First-principles data

Q: What does LAK on r2SCAN geometries give for an O atom (bonded to 1 In, 1 Ga and 1 Zn; 2.00 Å from the defect) at interstitial H (charge +1; as a hydroxyl; nearest metals Ga at 2.3 Å, Zn at 2.5 Å, In at 2.6 Å, Ga at 2.8 Å and Zn at 3.4 Å) in amorphous InGaZnO4 of low density (5.24 g/cm³) (remark: such values missed their lab check; a learned potential made the glass; includes a lasting rearrangement of the glass)?
A: The oxygen-17 quadrupolar coupling C_Q is 3.88 MHz.